Calculated properties

Calculations on a sheet of WSTe (space group R3m) (2 layers) with HISS (remark: doubtful) yield an ionization potential of 4.1 eV.

Calculations on Cd2Zn2S3Te(11-20) (space group R3m, No. 160) (thickness t = 10.1 Å) with r2SCAN yield an ionization potential of 5.5 eV.